We ran rev-vdW-DF2 on SiI3OCH(CH2N(CH3)2)(CH3) on Ni/Si-terminated NiSi(111) and found that its largest Si-I bond length inside the adsorbate is 2.54 Å.